Calculated properties

r2SCAN predicts that monoclinic Pd3Pt2In4 [No. 12] has an imaginary dielectric function ε2 (interband only) at 0.5 eV of 55, an imaginary dielectric function ε2 (interband only) at 0.75 eV of 28, an imaginary dielectric function ε2 (interband only) at 1 eV of 22, an imaginary dielectric function ε2 (interband only) at 1.25 eV of 19, an imaginary dielectric function ε2 (interband only) at 1.5 eV of 14 and an imaginary dielectric function ε2 (interband only) at 2 eV of 8.9.
r2SCAN predicts that tetragonal SrAg8Zn4 [No. 139] has an imaginary dielectric function ε2 (interband only) at 0.5 eV of 105, an imaginary dielectric function ε2 (interband only) at 0.75 eV of 56, an imaginary dielectric function ε2 (interband only) at 1 eV of 31, an imaginary dielectric function ε2 (interband only) at 1.25 eV of 30, an imaginary dielectric function ε2 (interband only) at 1.5 eV of 20 and an imaginary dielectric function ε2 (interband only) at 2 eV of 10.
r2SCAN gives tetragonal U2SbN2 [No. 139] an imaginary dielectric function ε2 (interband only) at 0.5 eV of 18, an imaginary dielectric function ε2 (interband only) at 0.75 eV of 17, an imaginary dielectric function ε2 (interband only) at 1 eV of 17, an imaginary dielectric function ε2 (interband only) at 1.25 eV of 17, an imaginary dielectric function ε2 (interband only) at 1.5 eV of 13 and an imaginary dielectric function ε2 (interband only) at 2 eV of 13.
r2SCAN predicts that tetragonal Rh4Al [No. 87] has an imaginary dielectric function ε2 (interband only) at 3 eV of 16 and an imaginary dielectric function ε2 (interband only) at 5 eV of 5.8.
r2SCAN gives VMnCoRu [F-43m] an imaginary dielectric function ε2 (interband only) at 0.5 eV of 66, an imaginary dielectric function ε2 (interband only) at 0.75 eV of 49, an imaginary dielectric function ε2 (interband only) at 1 eV of 44, an imaginary dielectric function ε2 (interband only) at 1.25 eV of 34, an imaginary dielectric function ε2 (interband only) at 1.5 eV of 38 and an imaginary dielectric function ε2 (interband only) at 2 eV of 45.
r2SCAN predicts that orthorhombic BiIn2WO8 [No. 65] has an imaginary dielectric function ε2 (interband only) at 0.5 eV of 0.00, an imaginary dielectric function ε2 (interband only) at 0.75 eV of 0.00, an imaginary dielectric function ε2 (interband only) at 1 eV of 0.00, an imaginary dielectric function ε2 (interband only) at 1.25 eV of 0.01, an imaginary dielectric function ε2 (interband only) at 1.5 eV of 0.23 and an imaginary dielectric function ε2 (interband only) at 2 eV of 1.4.
r2SCAN gives trigonal LaYZn2In2 [No. 164] an imaginary dielectric function ε2 (interband only) at 0.5 eV of 44, an imaginary dielectric function ε2 (interband only) at 0.75 eV of 20, an imaginary dielectric function ε2 (interband only) at 1 eV of 26, an imaginary dielectric function ε2 (interband only) at 1.25 eV of 29, an imaginary dielectric function ε2 (interband only) at 1.5 eV of 21 and an imaginary dielectric function ε2 (interband only) at 2 eV of 17.
r2SCAN predicts that orthorhombic Ca2LaCu4Si4 [No. 71] has an imaginary dielectric function ε2 (interband only) at 0.5 eV of 41, an imaginary dielectric function ε2 (interband only) at 0.75 eV of 27, an imaginary dielectric function ε2 (interband only) at 1 eV of 25, an imaginary dielectric function ε2 (interband only) at 1.25 eV of 19, an imaginary dielectric function ε2 (interband only) at 1.5 eV of 14 and an imaginary dielectric function ε2 (interband only) at 2 eV of 11.
r2SCAN predicts that orthorhombic Sc3HfP4 [No. 65] has an imaginary dielectric function ε2 (interband only) at 0.5 eV of 3.4, an imaginary dielectric function ε2 (interband only) at 0.75 eV of 4.4, an imaginary dielectric function ε2 (interband only) at 1 eV of 6.8, an imaginary dielectric function ε2 (interband only) at 1.25 eV of 8.4, an imaginary dielectric function ε2 (interband only) at 1.5 eV of 8.1 and an imaginary dielectric function ε2 (interband only) at 2 eV of 9.3.
r2SCAN gives SrMnGa2Ge [P4/mmm] an imaginary dielectric function ε2 (interband only) at 3 eV of 17 and an imaginary dielectric function ε2 (interband only) at 5 eV of 6.1.
r2SCAN+rVV10 predicts that Ba6Ag2Zn [Fmmm] has an imaginary dielectric function ε2 (interband only) at 0.5 eV of 19, an imaginary dielectric function ε2 (interband only) at 0.75 eV of 21, an imaginary dielectric function ε2 (interband only) at 1 eV of 27, an imaginary dielectric function ε2 (interband only) at 1.25 eV of 26, an imaginary dielectric function ε2 (interband only) at 1.5 eV of 16 and an imaginary dielectric function ε2 (interband only) at 2 eV of 7.1.
r2SCAN predicts that tetragonal Sr2MgNi4Sn3 [No. 115] has an imaginary dielectric function ε2 (interband only) at 0.5 eV of 72, an imaginary dielectric function ε2 (interband only) at 0.75 eV of 36, an imaginary dielectric function ε2 (interband only) at 1 eV of 25, an imaginary dielectric function ε2 (interband only) at 1.25 eV of 18, an imaginary dielectric function ε2 (interband only) at 1.5 eV of 18 and an imaginary dielectric function ε2 (interband only) at 2 eV of 10.
r2SCAN gives tetragonal V4Mo3Cr [No. 123] an imaginary dielectric function ε2 (interband only) at 0.5 eV of 85, an imaginary dielectric function ε2 (interband only) at 0.75 eV of 47, an imaginary dielectric function ε2 (interband only) at 1 eV of 34, an imaginary dielectric function ε2 (interband only) at 1.25 eV of 32, an imaginary dielectric function ε2 (interband only) at 1.5 eV of 28 and an imaginary dielectric function ε2 (interband only) at 2 eV of 29.
r2SCAN gives Rh2TaSi [Cmcm] an imaginary dielectric function ε2 (interband only) at 3 eV of 22 and an imaginary dielectric function ε2 (interband only) at 5 eV of 9.3.
r2SCAN gives tetragonal Sr2Pd4In3Sb [No. 115] an imaginary dielectric function ε2 (interband only) at 3 eV of 5.0 and an imaginary dielectric function ε2 (interband only) at 5 eV of 5.6.
r2SCAN gives hexagonal Ni2TaGa [No. 194] an imaginary dielectric function ε2 (interband only) at 0.5 eV of 15, an imaginary dielectric function ε2 (interband only) at 0.75 eV of 18, an imaginary dielectric function ε2 (interband only) at 1 eV of 33, an imaginary dielectric function ε2 (interband only) at 1.25 eV of 23, an imaginary dielectric function ε2 (interband only) at 1.5 eV of 12 and an imaginary dielectric function ε2 (interband only) at 2 eV of 16.
r2SCAN predicts that cubic Pd6Zn2B [No. 225] has an imaginary dielectric function ε2 (interband only) at 0.5 eV of 22, an imaginary dielectric function ε2 (interband only) at 0.75 eV of 20, an imaginary dielectric function ε2 (interband only) at 1 eV of 25, an imaginary dielectric function ε2 (interband only) at 1.25 eV of 58, an imaginary dielectric function ε2 (interband only) at 1.5 eV of 40 and an imaginary dielectric function ε2 (interband only) at 2 eV of 25.
r2SCAN gives hexagonal Sc6RuBi2 [No. 189] an imaginary dielectric function ε2 (interband only) at 3 eV of 16 and an imaginary dielectric function ε2 (interband only) at 5 eV of 9.3.
r2SCAN gives cubic MnCu3 [No. 221] an imaginary dielectric function ε2 (interband only) at 0.5 eV of 75, an imaginary dielectric function ε2 (interband only) at 0.75 eV of 39, an imaginary dielectric function ε2 (interband only) at 1 eV of 22, an imaginary dielectric function ε2 (interband only) at 1.25 eV of 16, an imaginary dielectric function ε2 (interband only) at 1.5 eV of 13 and an imaginary dielectric function ε2 (interband only) at 2 eV of 13.
r2SCAN predicts that Rh3SbTe [Pmc21] has an imaginary dielectric function ε2 (interband only) at 3 eV of 14 and an imaginary dielectric function ε2 (interband only) at 5 eV of 7.4.
r2SCAN gives trigonal PdAuIn2 [No. 164] an imaginary dielectric function ε2 (interband only) at 3 eV of 9.2 and an imaginary dielectric function ε2 (interband only) at 5 eV of 4.4.
r2SCAN predicts that rhombohedral Mg4PtSi2 [No. 166] has an imaginary dielectric function ε2 (interband only) at 0.5 eV of 18, an imaginary dielectric function ε2 (interband only) at 0.75 eV of 22, an imaginary dielectric function ε2 (interband only) at 1 eV of 17, an imaginary dielectric function ε2 (interband only) at 1.25 eV of 12, an imaginary dielectric function ε2 (interband only) at 1.5 eV of 9.7 and an imaginary dielectric function ε2 (interband only) at 2 eV of 11.
r2SCAN gives Ca4RhCu3 [Pmm2] an imaginary dielectric function ε2 (interband only) at 0.5 eV of 57, an imaginary dielectric function ε2 (interband only) at 0.75 eV of 40, an imaginary dielectric function ε2 (interband only) at 1 eV of 26, an imaginary dielectric function ε2 (interband only) at 1.25 eV of 20, an imaginary dielectric function ε2 (interband only) at 1.5 eV of 15 and an imaginary dielectric function ε2 (interband only) at 2 eV of 13.
r2SCAN predicts that tetragonal MgPt6In [No. 123] has an imaginary dielectric function ε2 (interband only) at 3 eV of 13 and an imaginary dielectric function ε2 (interband only) at 5 eV of 6.3.
r2SCAN gives cubic ScHfMo4 [No. 216] an imaginary dielectric function ε2 (interband only) at 3 eV of 21 and an imaginary dielectric function ε2 (interband only) at 5 eV of 11.
r2SCAN predicts that tetragonal VNi15Sn4 [No. 123] has an imaginary dielectric function ε2 (interband only) at 0.5 eV of 51, an imaginary dielectric function ε2 (interband only) at 0.75 eV of 77, an imaginary dielectric function ε2 (interband only) at 1 eV of 78, an imaginary dielectric function ε2 (interband only) at 1.25 eV of 65, an imaginary dielectric function ε2 (interband only) at 1.5 eV of 47 and an imaginary dielectric function ε2 (interband only) at 2 eV of 24.
r2SCAN gives CaPdGa2Al [Imm2] an imaginary dielectric function ε2 (interband only) at 3 eV of 11 and an imaginary dielectric function ε2 (interband only) at 5 eV of 5.7.
r2SCAN+U gives trigonal Mn2AlO6 [No. 162] an imaginary dielectric function ε2 (interband only) at 3 eV of 3.0 and an imaginary dielectric function ε2 (interband only) at 5 eV of 8.0.
r2SCAN gives tetragonal PtCuZn2 [No. 123] an imaginary dielectric function ε2 (interband only) at 0.5 eV of 54, an imaginary dielectric function ε2 (interband only) at 0.75 eV of 39, an imaginary dielectric function ε2 (interband only) at 1 eV of 19, an imaginary dielectric function ε2 (interband only) at 1.25 eV of 11, an imaginary dielectric function ε2 (interband only) at 1.5 eV of 7.3 and an imaginary dielectric function ε2 (interband only) at 2 eV of 5.4.
r2SCAN gives monoclinic ScNb [No. 11] an imaginary dielectric function ε2 (interband only) at 0.5 eV of 50, an imaginary dielectric function ε2 (interband only) at 0.75 eV of 51, an imaginary dielectric function ε2 (interband only) at 1 eV of 37, an imaginary dielectric function ε2 (interband only) at 1.25 eV of 35, an imaginary dielectric function ε2 (interband only) at 1.5 eV of 43 and an imaginary dielectric function ε2 (interband only) at 2 eV of 32.
r2SCAN gives La2RhGe [P21/m] an imaginary dielectric function ε2 (interband only) at 3 eV of 15 and an imaginary dielectric function ε2 (interband only) at 5 eV of 8.0.
r2SCAN+rVV10 predicts that La4BiSb2Se [P2/m] has an imaginary dielectric function ε2 (interband only) at 0.5 eV of 1.2, an imaginary dielectric function ε2 (interband only) at 0.75 eV of 0.57, an imaginary dielectric function ε2 (interband only) at 1 eV of 0.56, an imaginary dielectric function ε2 (interband only) at 1.25 eV of 2.3, an imaginary dielectric function ε2 (interband only) at 1.5 eV of 5.2 and an imaginary dielectric function ε2 (interband only) at 2 eV of 8.7.